Computed values

revPBE+D3(BJ) run on potassium fluoride (KF) (space group Fm-3m, cubic), uniaxially strained by -1% along [001] (remark: doubtful) finished: directionally averaged hole effective mass (harmonic mean) = 2.896 m0
LDA run on HgZnPI (space group Pmm2), -2% biaxial strain in the (001) plane finished: directionally averaged hole effective mass (harmonic mean) = 0.314 m0, strain-induced change in total energy = 5.357 meV atom⁻¹, ⟨σ∥⟩ (tension positive) = -1.610 GPa
mBJ run on PbSrTi2O6 (space group P4/mmm), on the lattice of PbCaTi2O6 finished: directionally averaged hole effective mass (harmonic mean) = 0.579 m0
SCAN run on Ti₂HfBa₃O₉ (space group Amm2, orthorhombic) (remark: doubtful) finished: directionally averaged hole effective mass (harmonic mean) = 1.452 m0
r2SCAN run on ordered Ge₀.₅Si₀.₅O₂ (space group Pmn2₁, orthorhombic) finished: directionally averaged hole effective mass (harmonic mean) = 1.287 m0
r2SCAN run on Zr₂SrPbO₆ (space group P4/mmm, tetragonal), at the lattice parameters of BaSrZr₂O₆ (remark: doubtful) finished: directionally averaged hole effective mass (harmonic mean) = 1.534 m0
PBEsol run on Y2InGaO6 (space group P-6m2), -1% biaxial strain in the (10-10) plane finished: directionally averaged hole effective mass (harmonic mean) = 1.125 m0, strain-induced change in total energy = 2.053 meV atom⁻¹, ⟨σ∥⟩ (tension positive) = -2.325 GPa
LDA run on marcasite-type iron diphosphide (space group Pnnm, orthorhombic), +1.5% equibiaxial strain in (001) (remark: doubtful: the gap is so narrow that the bands may be inverted) finished: directionally averaged hole effective mass (harmonic mean) = 3.453 m0
PBEsol run on AgLiCaS2 (space group I-4m2) (remark: doubtful) finished: directionally averaged hole effective mass (harmonic mean) = 2.760 m0
PBEsol run on Cd3MgSe3Te (space group P3m1), +1.5% uniaxial strain along [11-20] finished: directionally averaged hole effective mass (harmonic mean) = 0.306 m0, strain-induced change in total energy = 0.737 meV atom⁻¹, uniaxial stress σ (positive in tension) = 0.576 GPa
PBE run on Ti₂PbBaO₆ (space group Pmm2, orthorhombic), -3% equibiaxial strain in (100) (remark: doubtful) finished: directionally averaged hole effective mass (harmonic mean) = 1.742 m0
WC run on CdZnS2 (space group P3m1), +1.5% uniaxial strain along [1-100] finished: directionally averaged hole effective mass (harmonic mean) = 0.365 m0
PBEsol run on Li₅SbO₅ (space group C2/m, monoclinic), uniaxially strained by -1.5% along [001] (remark: doubtful) finished: directionally averaged hole effective mass (harmonic mean) = 1.323 m0
r2SCAN+D3(BJ) run on ScGa₃O₆ (space group R32, rhombohedral) (remark: doubtful) finished: directionally averaged hole effective mass (harmonic mean) = 1.852 m0
PBEsol run on In₇P₆As (space group R3m, rhombohedral), -0.8% equibiaxial strain in (0001) (remark: doubtful: the gap is so narrow that the bands may be inverted) finished: directionally averaged hole effective mass (harmonic mean) = 0.106 m0
LAK run on HfSn₂SiO₈ (space group R3m, rhombohedral) finished: directionally averaged hole effective mass (harmonic mean) = 3.066 m0
r2SCAN run on HfSc₂O₅ (space group Cmc2₁, orthorhombic), uniaxially strained by -3.6% along [100] (remark: doubtful) finished: directionally averaged hole effective mass (harmonic mean) = 1.242 m0
PBE run on beta-Y2Si2O7 (space group C2/m), +0.8% biaxial strain in the (100) plane finished: directionally averaged hole effective mass (harmonic mean) = 2.916 m0, strain-induced change in total energy = 0.890 meV atom⁻¹, ⟨σ∥⟩ (tension positive) = 1.547 GPa
rev-vdW-DF2 run on SnGeSe2 (space group Pmc21) finished: directionally averaged hole effective mass (harmonic mean) = 0.358 m0
LDA run on InSc₅N₆ (space group Cmmm, orthorhombic), +1.5% [100]/[001] shear strain (remark: doubtful: the gap is so narrow that the bands may be inverted) finished: directionally averaged hole effective mass (harmonic mean) = 0.356 m0
PBEsol run on TiGa₂SrO₆ (space group R32, rhombohedral), at the lattice parameters of SrAl₂TiO₆ (remark: doubtful) finished: directionally averaged hole effective mass (harmonic mean) = 1.755 m0
optB88-vdW run on SnTiSr₂O₆ (space group I4/m, tetragonal) (remark: doubtful) finished: directionally averaged hole effective mass (harmonic mean) = 1.880 m0
MS2 run on indium arsenide (InAs) (space group F-43m, cubic), under 3 GPa (remark: doubtful: the gap is so narrow that the bands may be inverted) finished: directionally averaged hole effective mass (harmonic mean) = 0.044 m0; vs experiment: InAs (F-43m) at ambient pressure: hole mass 0.4 m_e
GLLB-SC run on ordered Ge₁.₅Si₁.₅N₄ (space group Imm2, orthorhombic), -1% equibiaxial strain in (001) (remark: doubtful) finished: directionally averaged hole effective mass (harmonic mean) = 1.054 m0
rev-vdW-DF2 run on ordered GeS₀.₂₅Se₀.₅Te₀.₂₅ (space group Pm, monoclinic) finished: directionally averaged hole effective mass (harmonic mean) = 0.519 m0
PBE run on K₂TeCl₃Br₃ (space group R3m, rhombohedral) finished: directionally averaged hole effective mass (harmonic mean) = 1.557 m0
AM05 run on rock-salt sodium bromide (space group Fm-3m, cubic), -3.6% equibiaxial strain in (001) finished: directionally averaged hole effective mass (harmonic mean) = 0.969 m0, strain-induced change in total energy = 12.83 meV atom⁻¹, ⟨σ∥⟩ (tension positive) = -2.042 GPa
r2SCAN+D3(BJ) run on sulfur diiodide (SI₂) (space group P4₂/mnm, tetragonal) finished: directionally averaged hole effective mass (harmonic mean) = 1.057 m0, elastic stiffness constant C11 = 11.15 GPa, elastic stiffness constant C12 = 12.42 GPa, elastic stiffness constant C13 = 3.23 GPa, elastic stiffness constant C33 = 66.61 GPa
PBE+D3 run on AlB₅N₆ (space group P-62m, hexagonal), uniaxially strained by -4.5% along [1-100] finished: directionally averaged hole effective mass (harmonic mean) = 1.196 m0
PBEsol+D3 run on CaK₂C₂O₆ (space group R-3m, rhombohedral), -3% equibiaxial strain in (0001) finished: directionally averaged hole effective mass (harmonic mean) = 2.027 m0
PBEsol run on high-temperature clinoenstatite (magnesium metasilicate), under uniaxial strain of +2% in the [010] direction, other dimensions fixed finished: directionally averaged hole effective mass (harmonic mean) = 3.528 m0, strain-induced change in total energy = 1.765 meV atom⁻¹, uniaxial stress σ (positive in tension) = 2.983 GPa
PBEsol run on ScGaO₃ (space group Cm, monoclinic), +1.8% [001]/[010] shear strain (remark: doubtful) finished: directionally averaged hole effective mass (harmonic mean) = 2.048 m0